Simulation summary

r2SCAN run on GaRh2Hf (P4/mmm), point defect Pd_Rh, substituted fraction x = 1/16 finished: DOS within ~0.4 eV of E_F = 0.500 states/eV per atom